First-principles data

At the HSE06 level, Ba3AlP3 (Cmce) shows a high-frequency relative permittivity of 7.35, a n of 2.71, a birefringence Δn of 0.110, a below-bandgap Fresnel reflectance of 0.213 and an electronic polarizability α_e of 34.3 Å³ per formula unit.